| Compound | Space group | System | Method | Remark | Result |
|---|---|---|---|---|---|
| m-HfO2 (111) slab in vacuum (P21/c, 5 cation layers) | - | with 1 NH3 taken up on each face per 49 Å² cell | r2SCAN+rVV10 | not checked against measurements | cation layer 1 effective coordination number (layers numbered from the surface, mean of top and bottom) 5.9; cation layer 2 effective coordination number (layers numbered from the surface, mean of top and bottom) 6.7; cation layer 3 effective coordination number (layers numbered from the surface, mean of top and bottom) 6.8 |
| splitting of the Si–Cl bond in SiH2(SiH3)–Cl (a cluster mimicking Si after halogen-based etching) by molecular water under aqueous conditions | - | 3 further explicit waters, in pure water, associative path | DLPNO-CCSD(T)/CBS//B3LYP-D4 plus ωB97M-V/SMD solvation | this method missed its lab check; no saddle was found, so a constrained structure stands in for it | G_rel of the 1st TS (forming Si–O bond, 25 °C, zero at separated reactants) 25.0 kJ mol⁻¹ |
| reaction Mo(N(CH3)2)3N* → Mo(N(CH3)2)3* + N* on Mo/N-terminated β-Mo2N(001) | - | - | optB88-vdW//rev-vdW-DF2 | this method puts whole depositions too far uphill | ΔE_rxn (species adsorbed separately) -0.06 eV |
| SnEt4 adsorbed on α-cristobalite SiO2(101) with 4.9 single silanols per nm² | - | coverage 0.61 per nm², intact | r2SCAN+rVV10 | - | adsorbate charge state from Bader charge analysis (net charge, electron gain negative) 0.03 e; ΔE_vac on adsorption -0.20 eV |
| Ge(110) slab with H atoms on the remaining surface sites | - | band of the wag of PH2 bonded to Ge (one mode per cell) at the reacting site after the step PH3(g) → PH2* + H* (at two bonded surface atoms (bare Ge and bare Ge)), 1.4 nm² cell | rev-vdW-DF2 | not checked against measurements; the product may have lower forms | infrared intensity per cell for polarization perpendicular to the surface 2.7 km/mol |
| gas-phase ion-pair formation e⁻ + CF3CH=CHCF3 → CF3CHCH⁻ + CF3⁺ + e⁻ | - | parent molecule: (E)-1,1,1,4,4,4-hexafluoro-2-butene | ωB97M-V//ωB97X-D3(BJ) | not checked against measurements | E_th (thermochemical, 0 K) 11.96 eV |
| a-Al2O3 (7.2 OH/nm²) | - | Mo(C6H6)2 adsorbed, 1.11 nm² cell | ωB97M-V//r2SCAN+rVV10 | not checked against measurements; a structure isn't fully relaxed; one patch of a glass that a learned potential made; the slab has a lower form | molecular adsorption energy, E(surface + molecule) − E(surface) − E(molecule) -1.00 eV |
| InGaZnO4 (R3m) with Sn on 6.25% of the Ga sites (7.7×10²⁰ cm⁻³) | - | crystal with Ga and Zn in separate layers, periodic array of neutral dopants, at the undoped r2SCAN lattice, no spin-orbit coupling | r²SCAN | not checked against measurements | Fermi energy measured from the bottom of the conduction band 0.980 eV |
| gas-phase dissociative electron attachment e⁻ + OsMe3 → OsMe2⁻ + CH3 | - | - | CCSD(T)//ωB97X-D3(BJ) | not checked against measurements | E_th (thermochemical, 0 K) 1.38 eV |
| monolayer of GeS isostructural with SnS | - | at +2% strain along the armchair axis with the other axis held, relaxed from a polar start | GGA-PBEsol | not checked against measurements | lattice constant along the armchair direction 4.112 Å; zigzag lattice parameter a_zz 3.736 Å; out-of-plane distance Δz between the two surface atomic planes 2.44 Å; ferroelectric displacement of the metal atoms in the armchair direction 0.397 Å; in-plane 2D polarization 391 pC/m; cation effective charge over the full polar displacement 4.7 e |
| neutral Xe atom interacting with a neutral La atom in vacuum | - | lowest electronic state found, relative to the separate atoms | scalar-relativistic ωB97M-V | not checked against measurements | interatomic potential energy U(r) at r = 0.35 Å 10745.9 eV; interatomic potential energy U(r) at r = 0.4 Å 7419.0 eV; interatomic potential energy U(r) at r = 0.45 Å 5300.3 eV; interatomic potential energy U(r) at r = 0.5 Å 3821.8 eV; interatomic potential energy U(r) at r = 0.6 Å 2093.7 eV; interatomic potential energy U(r) at r = 0.7 Å 1276.4 eV |
| gas-phase dissociation MoMe(CO)2 → Mo(CO)2 + CH3 | - | - | PBE0-D3(BJ)//ωB97X-D3(BJ) | not checked against measurements; a ground state's spin is unsure | bond dissociation energy at 0 K 2.52 eV |
| CNH2 adsorbed on Al/Co-terminated CoAl(110) | - | - | RPBE//rev-vdW-DF2 | the same calculation in rev-vdW-DF2 missed its lab check | formation energy E_f with respect to gaseous CH4, NH3 and H2 1.25 eV |
| gas-phase ion-pair formation e⁻ + HfF4(OMe2) → HfF4⁻ + Me2O⁺ + e⁻ | - | - | ωB97M-V//ωB97X-D3(BJ) | not checked against measurements | E_th (thermochemical, 0 K) 10.28 eV |
| adsorbed PF2O on Ir(111) | - | - | rev-vdW-DF2 | - | d_min(O–Ir), adsorbate O to surface Ir 2.14 Å; d_min(P–Ir), adsorbate P to surface Ir 2.22 Å; adsorbate O–P bond length 1.55 Å; adsorbate P–F bond length 1.58 Å |
| amorphous In2O3 (a-In2O3) | - | In atom (bonded to 5 O; 3.90 Å from the defect) at an O vacancy (charge +2; the missing O was bonded to 3 In; nearest metals In at 2.5 Å, In at 2.9 Å, In at 3.2 Å, In at 3.6 Å and In at 3.8 Å) | HSE06 on r2SCAN geometries | such values missed their lab check, which had only other elements; a learned potential made the glass; includes a lasting rearrangement of the glass | ¹¹⁵In nuclear quadrupole coupling constant (C_Q) -227 MHz |
| skutterudite SrRu4Sb12 | - | r2SCAN structure | r2SCAN with spin–orbit coupling + Boltzmann transport with a constant relaxation time | the same calculation in r2SCAN missed its lab check on Hall coefficients for a constant mean free path; may not be converged | low-field Hall coefficient R_0 at T = 295 K -10.1 ×10⁻¹⁰ m³/C |
| reaction HMe-amd* → Me-amd* + H* on Al/Rh-terminated RhAl(110) | - | HMe-amd: N,N'-dimethylacetamidine, Me-amd: N,N'-dimethylacetamidinate | harmonic transition-state theory on r2SCAN+rVV10//rev-vdW-DF2 | the same calculation in rev-vdW-DF2 missed its lab check on barriers | log10 k_fwd (s⁻¹) at 200 °C 11.1; log10 k_fwd (s⁻¹) at 300 °C 11.7; log10 k_fwd (s⁻¹) at 400 °C 12.1; log10 of the site-normalized backward rate constant in s⁻¹ at unit coverages, 300 °C 3.9; log10 of the reaction probability per incident gas molecule at 300 °C 0.0 |
| reaction AlH3(N(CH3)3)* → AlH2(N(CH3)3)* + H* on Al/Sc-terminated Al3Sc(111) precovered with 6.9 Cl per nm² | - | 1.16 nm² cell | harmonic transition-state theory on RPBE//rev-vdW-DF2 | may be too fast, as any rise to the separated fragments isn't counted | decadic logarithm of the reactive sticking coefficient at 300 °C in the absence of blocking by the layer -8.0 |
| an isolated pair of neutral Sc and I atoms | - | lowest electronic state found, spin-unrestricted | scalar-relativistic r2SCAN | - | S² expectation value at an internuclear distance of 2 Å 0.00; S² expectation value at an internuclear distance of 2.2 Å 2.01; S² expectation value at an internuclear distance of 2.4 Å 2.01 |
| 4H-SiC | P63mc | Ca on C's site, on the 2b site with 4 Si neighbours at a mean 1.88 Å | DD-RSH-CAM | a charge may not be stable | zero-phonon energy for hole capture at a centre of charge +1 1.78 eV; reorganisation energy λ for hole capture by a centre of charge +1 0.35 eV; mean phonon energy ħω for hole capture at q = +1 74 meV; HR factor S, lower limit (h⁺ capture, charge state +1) 4.7; classical nonradiative hole-trapping barrier (defect charge +1 before capture) 1.48 eV; PL peak position for radiative hole capture by the +1 charge state 1.43 eV |
| single W adatom on free-standing pristine monolayer h-BN under 2% biaxial tensile strain | - | - | r2SCAN+rVV10 | this method missed its lab check | E_bind at the most favourable binding site, free-atom reference, positive when bound 0.37 eV; adsorption energy at the most stable site relative to bulk W, negative if more stable than the bulk 7.98 eV |
| SiFCH3 adsorbed on Si-terminated NiSi2(111) | - | - | rev-vdW-DF2 | - | sum of net atomic Bader charges over the adsorbate 0.12 e; ΔΦ upon adsorption (1 adsorbate per 1.15 nm²) -0.04 eV; ω_max of the adsorbate (harmonic) 3030 cm-1 |
| the midpoint of the slip by 1/6[11-2] on (111) in a random fcc Ag0.75Zn0.25 alloy | - | without segregation | r²SCAN | not checked against measurements | generalized stacking fault energy per unit area 80.0 mJ/m² |